First-principles data

1. CaN4 (P4/mbm): r2SCAN highest vibration at Γ, without the longitudinal shift 2027 cm⁻¹, lowest optical vibration 147 cm⁻¹, root-mean-square frequency of the vibrations 723 cm⁻¹
2. Sr6AgInN2 (P-6m2): r2SCAN density 4.21 g/cm³, energy above competing phases 36 meV/atom, cohesive energy 3.12 eV/atom, states at Fermi level 0.20 per eV per atom